First-principles data

harmonic transition-state theory on RPBE//rev-vdW-DF2 predicts that the reaction SiH* → H* + Si* on Mo(110) precovered with 14.3 Si per nm² (1.12 nm² cell) (remark: the surface itself rearranges) has a log10 of the rate constant of the forward reaction in s⁻¹ at 200 °C of 9.9, a log10 of the rate constant of the forward reaction in s⁻¹ at 300 °C of 10.4 and a log10 of the rate constant of the forward reaction in s⁻¹ at 400 °C of 10.8.
harmonic transition-state theory on optB88-vdW//rev-vdW-DF2 gives the decomposition of surface-bound CH<sub>3</sub>NC(CH<sub>3</sub>)NCH to surface-bound CH<sub>3</sub>NC(CH<sub>3</sub>)NC and hydrogen adatom on Ru(0001) (remark: the same calculation in rev-vdW-DF2 missed its lab check on barriers) a log10 of the rate constant of the forward reaction in s⁻¹ at 200 °C of 7.4, a log10 of the rate constant of the forward reaction in s⁻¹ at 300 °C of 8.4, a log10 of the rate constant of the forward reaction in s⁻¹ at 400 °C of 9.1 and a log10 of the reverse rate constant in s⁻¹ at 300 °C, per site at unit coverages of 7.2.